| compound | symmetry | case | theory | remark | result |
|---|---|---|---|---|---|
| ordered Ga0.875Al0.125As | F-43m | H substitutional on As, an ordered alloy, on the 16e site with 4 Ga neighbours at a mean 2.46 Å | r2SCAN | - | nearest-neighbour distance dNN of H (neighbour: Ga), charge +2 1.59 Å; displacement of H from the lattice site in charge state +2 0.76 Å; nearest-neighbour distance dNN of H (neighbour: Ga), charge 0 1.58 Å; displacement of H from the lattice site in charge state 0 0.98 Å; nearest-neighbour distance dNN of H (neighbour: Ga), charge -2 1.57 Å; displacement of H from the lattice site in charge state -2 1.19 Å |
| non-crystalline In-Ga oxide of metal composition In:Ga = 2:1 | - | In atom (bonded to 6 O; 3.75 Å from the defect) at an O vacancy (charge 0; the missing O was bonded to 2 In and 1 Ga; nearest metals In at 1.6 Å, Ga at 1.7 Å, In at 2.6 Å, In at 3.3 Å and In at 3.6 Å) | HSE06 on r2SCAN geometries | such values missed their lab check, which had only other elements; a learned potential made the glass | nuclear quadrupole interaction constant C_Q(¹¹⁵In) -229 MHz |
| reaction Ir(hfac)(CO)2* → Ir(CO)2* + hfac* on Ir(111) precovered with 7.4 Si per nm² | - | 1.61 nm² cell, hfac: hexafluoroacetylacetonate | rev-vdW-DF2 | this method missed its lab check on clean surfaces' barriers; only an estimate, as no saddle converged; the clean surface's value is doubtful | ΔETS relative to the clean surface (gas-phase reference for both) -0.01 eV |
| H2 adsorbed on Rh(211) already carrying 5.6 Cl adatoms per square nanometre | - | 1.07 nm² cell | RPBE//rev-vdW-DF2 | the same calculation in rev-vdW-DF2 missed its lab check on clean surfaces; it may split as it lands | adsorption energy relative to that on the clean surface (positive = destabilized) 0.37 eV |
| Al/Ta-codoped ZrO2 in the antipolar Pbca phase, 6.25 cation% Al and 6.25 cation% Ta | - | clamped to the polar phase's (001) plane at 0% biaxial strain, in its own lowest orientation, one quasi-random Zr28Al2Ta2O64 cell | r2SCAN+rVV10 | not checked against measurements | pseudocubic short-axis length 4.988 Å; intermediate edge length of the pseudocubic cell 5.019 Å; longest pseudocubic lattice parameter 5.273 Å |
| hydroxylated h-La2O3(0001) (10.0 OH nm⁻²) | - | band of the Hf-O stretch of OH bonded to Hf and La (one mode per cell) at the reacting site after the step O-H* + O-HfCl3* → (O)2HfCl2* + HCl (earlier: HfCl4 binds at O-H and loses Cl as HCl), 1.2 nm² cell | r2SCAN+rVV10 | one of several forms of this termination; the product may have lower forms | mean bond distance of the stretching bonds 2.079 Å; bond-parallel Cartesian force constant k∥ between the two bonded atoms 9.2 eV/Å²; share of the assigned vibration in the band 42 % |
| Ni(iPr-amd)2 adsorbed on Al/Ni-terminated NiAl(110) precovered with 8.5 H per nm² | - | 1.64 nm² cell, iPr-amd: N,N'-diisopropylacetamidinate | rev-vdW-DF2 | this method missed its lab check on clean surfaces | adsorption energy, with more negative values meaning stronger binding -1.52 eV; adsorption energy relative to that on the clean surface (positive = destabilized) 0.55 eV |
| gaseous AsFCl | - | name: chlorofluoroarsenic | G0W0@ωB97X-D3(BJ)//ωB97X-D3(BJ) | not checked against measurements | binding energy of the occupied level numbered 7 from the HOMO, degenerate sets counted once 15.6 eV; binding energy of the occupied level numbered 8 from the HOMO, degenerate sets counted once 15.9 eV; binding energy of the occupied level numbered 9 from the HOMO, degenerate sets counted once 16.0 eV; binding energy of the occupied level numbered 10 from the HOMO, degenerate sets counted once 19.8 eV; binding energy of the occupied level numbered 11 from the HOMO, degenerate sets counted once 20.7 eV; binding energy of the occupied level numbered 12 from the HOMO, degenerate sets counted once 25.9 eV |
| wurtzite AlN with Zn on 16.7% of the cation sites and Si on 16.7% of the cation sites | - | (0001) film at 0% biaxial strain, one quasi-random Al32Zn8Si8N48 cell, lowest unconstrained path found for polarization reversal in 48 formula units | r2SCAN+rVV10 | - | cell volume per cation at the saddle point 21.09 Å^3; c/a ratio at the saddle point 1.638; calculated band gap (at the transition state) 2.76 eV |
| AlN (P63mc) at a doping level of 3.0×10²¹ cm⁻³ (6.25% substitution of Al by C) | - | periodic array of neutral dopants, at the undoped r2SCAN lattice, site symmetry m, no spin-orbit coupling | HSE06 on r2SCAN geometries | not checked against measurements | calculated average energy of the next-to-lowest majority-spin dopant-induced band in the gap, from the valence band edge 2.99 eV; calculated bottom of the second-lowest majority-spin impurity band in the gap above the valence band edge 2.83 eV; calculated top of the second-lowest majority-spin impurity band in the gap above the valence band edge 3.10 eV; electron occupancy of the next-to-lowest majority-spin impurity band in the gap 100 %; C weight of the second-lowest majority-spin in-gap impurity band 48 %; percentage of the second-lowest-energy majority-spin dopant-induced gap band residing on atoms next to carbon 32 % |
| TiN(100) surface carrying 2.8 adsorbed iodine atoms per nm², with no adsorbates beforehand | - | removal of one surface atom as TiI(g), 0.71 nm² cell | rev-vdW-DF2//r2SCAN+rVV10 | not checked against measurements; an upper bound | lowest removal energy found among the sites, with any ligands supplied by the surface 8.20 eV |
| reaction SiF3-OSn(OH)3 + HF + H3O⁺ (aqueous Si–O cleavage, Sn silicate cluster model) | - | 3 further explicit waters, etchant at 1 mol/L, its parts already together, associative path | ωB97M-V/SMD//B3LYP-D4 | this method missed its lab check; includes the metal's uptake of water; the metal may hold too few waters; forms with a further bridge, which can be much lower, were left out | Gibbs energy ΔG at 25 °C of the third intermediate (an adduct) referenced to infinitely separated reactants -75.2 kJ/mol; relative Gibbs free energy of transition state 4 at 25 °C (Si–O bond cleavage and H transfer, separated reactants = 0) -44.7 kJ/mol; G(product complex) − G(separated reactants) at 25 °C -59.4 kJ/mol |
| C-type yttrium(III) oxide | - | Sb substitutional on Y, on the Y site with 6 O neighbours at a mean 2.28 Å, net spin 1 μB at charge +1 and 0 μB at charge 0 | r2SCAN | one charge is never the lowest (negative U); the host also self-traps holes; such energies were too low in their lab check | vertical PL energy, valence band hole captured by the defect at q = 0 0.72 eV; vertical photoionization energy for hole emission from charge state +1 3.28 eV |
| interstitial O near the interface of Hf0.5Zr0.5O2/SiO2 on Si(001) | - | 0.6 Å into the Si from interface 1, the upper (001) face of Si against SiO2, bonded to 2 Si at charge 0, bonded to 2 Si at charge -2 | HISS | one site in one model; a metastable level in HSE06; its rebonding leaves an atom further out short of a bond; not converged with the cell's size; its depth differs with its charge; the same calculation in HSE06 missed its lab check | trap energy ET − EV for the -1/-2 transition, referenced to the Si valence band 1.18 eV |
| H interstitial in the interfacial region of Al2O3 on In-terminated (001) InP | - | 0.5 Å into the amorphous Al2O3 from interface 2, the lower cation-terminated (001) face of InP against Al2O3, bonded to 1 O at charge +1 | HSE06 | one site in one model; shallow levels aren't counted; includes a wider rearrangement of the stack | stable charge state q for EF anywhere in the InP band gap 1 e |
| h-BN | P63/mmc | C on N's site, net spin 0 μB at charge +1 and 1 μB at charge 0 | HSE06 | - | donor level (+/0) above Ev 0.07 eV; donor level (+/0) below Ec 5.47 eV |
| SiH2Cl2(ads) → SiHCl2(ads) + H(ads) over Cp-precovered (1.9 per nm²) Ni/Si-terminated NiSi(111) | - | 1.54 nm² cell | r2SCAN+rVV10//rev-vdW-DF2 | the same calculation in rev-vdW-DF2 missed its lab check on clean surfaces' barriers; getting through the layer probably has a higher barrier; no saddle, as the path falls straight to the products; the top lies below the separated reactants or products | maximum energy along the proposed path relative to the separately adsorbed products 1.45 eV; top of the proposed energy profile, with the gas-phase reactant as the zero of energy -0.57 eV |
| rutile tin(IV) oxide | - | complex formed by an Al substitutional on Sn and a F substitutional on O, charge +1, spin 1/2, about Cs symmetry, nucleus: Al with 5 O at 1.85 to 2.04 Å, part of the defect, 2.04 Å from the atom with the most spin | DD-PBE0 on HSE06 geometries | - | e²qQ/h of ²⁷Al 8.03 MHz; Voronoi atomic spin population ρ -0.009 electrons |
| gas-phase dissociative ionization e⁻ + RhCp(vtms)(CO) → Rh(vtms)(CO) + Cp⁺ + 2 e⁻ | - | vtms: vinyltrimethylsilane | B2GP-PLYP-D3(BJ)//ωB97X-D3(BJ) | not checked against measurements | thermochemical onset at 0 K 12.08 eV |
| substitutional Co on Ru sites at the RuAl(110)/TiN(111) interface (Ti-terminated TiN) | - | one solute atom per 1.64 nm², matched at 13:21 surface cells, rotated by 11.3°, TiN strained by 1.7% and -1.2% | RPBE | the same calculation in r2SCAN missed its lab check; an idealized interface, with no sites tried inside the TiN; the conductor would break within itself first | Rice-Wang change in work of separation per solute atom, solute on the RuAl fracture surface (negative if embrittling) 0.12 eV |
| amorphous In-Ga oxide (In:Ga = 1:2) | - | O atom (bonded to 1 In and 2 Ga at 1.84 to 2.15 Å) (the lower in coupling of 2 such), defect-free, quenched sample 7 | HSE06 on r2SCAN geometries | such values missed their lab check; a learned potential made the glass | C_Q(¹⁷O) 5.14 MHz |
| baddeleyite (zirconium oxide) | - | complex formed by an Y substitutional on Zr and an Y substitutional on Zr, charge -1, spin 1/2, about C1 symmetry, nucleus: Y with 7 O at 2.18 to 2.34 Å, part of the defect, 2.34 Å from the atom with the most spin | r2SCAN on HSE06 geometries | this charge is never the stable one | Voronoi atomic spin population ρ -0.006 electrons |
| hydroxylated monoclinic HfO2(-111), with 2.3 terminal OH and 2.3 bridging OH per nm² | - | surface O atom (bonded to Hf, and to W of the adsorbate; accepting an H bond from O; level with the adsorbate-free surface's top heavy atom) beside the adsorbed product of the step O-W(NtBu)2(NMe2)* + H2O → O-W(NtBu)2(OH)* + HNMe2 (earlier: W(NtBu)2(NMe2)2 binds at O-H and loses NMe2 as HNMe2), coverage 0.76 per nm² | r2SCAN ΔSCF on r2SCAN+rVV10 geometries | its lab check passed, but had no case like this; the product may have lower forms | O 1s BE (vs. E_vac of the adsorbate-free surface, one-point calibration to experiment) 535.41 eV; O 1s relative binding energy (substrate line set to zero) 0.21 eV; O 1s core-level shift excluding final-state screening, relative to the same line of the substrate 0.36 eV; core-hole screening contribution to the O 1s BE shift relative to the substrate signal -0.15 eV |
| bixbyite indium sesquioxide | Ia-3 | complex formed by a Mo substitutional on In and an In vacancy, charge +1, spin 1/2, on the In site with 6 O at a mean 2.18 Å and the In site with 6 O at a mean 2.19 Å, about C1 symmetry, nucleus: In with 6 O at 2.07 to 2.30 Å, 2.3 Å from the atom with the most spin | HSE06 | this charge is never the stable one; the isotropic part lacks core polarization | isotropic part of the ¹¹⁵In hyperfine interaction -147 MHz; ¹¹⁵In dipolar hyperfine coupling T (A∥ = A_iso + 2T) -1.83 MHz |